Simulation summary

MgPb₃I₈ (P2/m, monoclinic), neutral H interstitial, pure-element reservoirs, 24-atom supercell by PBE+rVV10L (remark: doubtful: it includes the strain energy of another functional's geometry) → E_form 2.07 eV
ordered In₀.₈₇₅Al₀.₁₂₅N (P-42m, tetragonal), neutral H interstitial, pure-element reservoirs, 32-atom supercell by WC (remark: doubtful: it includes the strain energy of another functional's geometry) → E_form 0.51 eV
MgAgSb (I-4m2, tetragonal), neutral Mg vacancy, referenced to the elemental phases, 24 atoms per supercell, biaxial ε∥ = +1.2% in (001) by TPSS (remark: doubtful: it includes the strain energy of another functional's geometry) → E_form 0.83 eV
WGe₂SiO₈ (Immm, orthorhombic), neutral O vacancy (next to 2 Ge and 1 W), pure-element reservoirs, 24-atom supercell by DFT-PBE → E_form 4.11 eV